DFT results

Task: estimate the r2SCAN result for ThTiO4 (I41/amd).
Answer: volume per atom 14.9 Å³/atom

Task: estimate the r2SCAN result for SrZn₄Ge₂ (Cmmm).
Answer: bulk modulus K 66 GPa

Task: estimate the derived from AMSET without the carriers' screening of phonons (r2SCAN's bands fitted to HSE06's, with spin-orbit coupling), and from the phonons' Boltzmann equation (r2SCAN+rVV10) result for Mg3ZnO4 (Pm-3m).
Answer: peak n-type ZT at 900 K with the lattice thermal conductivity scaled from 300 K 0.0253

Q: What does Boltzmann equation in r2SCAN give for Tb2CTe (P63/mmc)?
A: The fractional contribution of intermode tunnelling to κ_ph at T = 300 K from the phonon Boltzmann equation in r2SCAN is 3.00 % and the mean relative phonon linewidth at 300 K (BTE, r2SCAN) is 2.40 %.

Task: estimate the r2SCAN+rVV10 result for Sb₃OSe₃ (P6₃/m).
Answer: volume per atom 26.1 Å³/atom

Q: What does r2SCAN+rVV10 give for InSbS₃ (P2₁/m)?
A: The computed bandgap is 1.03 eV.

Task: estimate the r2SCAN result for CuAuS (Pbcm).
Answer: E_f -0.14 eV atom⁻¹

Q: What does r2SCANh give for CaLaFeMoO₆ (Pc)?
A: The magnetic moment is 0.30 μB per atom.

Task: estimate the r2SCAN result for AlSiO3 (P-31m).
Answer: highest principal lattice thermal conductivity (LTC) at 300 K from an r2SCAN phonon BTE calculation 68.68 W/mK and relative increase in r²SCAN κ_lat at T = 300 K on removing phonon-isotope scattering 0.57 %

Q: What does r2SCAN give for Zr₄ON₃ (Cmmm)?
A: The E_f is -2.11 eV atom⁻¹.

Task: estimate the an optimally tuned hybrid with spin-orbit coupling result for Al₂GeTe (I4̄2d).
Answer: computed bandgap 1.59 eV

Task: estimate the G0W0 with spin-orbit coupling result for Sc₆MoO₁₂ (R3̄).
Answer: computed bandgap 4.08 eV